First-principles data

ordered Mg$_{0.5}$Cd$_{0.5}$Te (R3m), (11-20) surface plane, 4.6 Å film
functional: PBEsol
calculated minimum direct energy gap: 2.400 eV